First-principles data

We ran r2SCAN on trigonal Hf10Si7 [#162] and found that its electrons per atom (filled shells, Hf 5d) is 3.2, its band centre from the Fermi level (filled shells, Hf 5d) is -2.19 eV, its electrons per atom (filled shells, Si 3p) is 3.0 and its band centre from the Fermi level (filled shells, Si 3p) is -2.98 eV.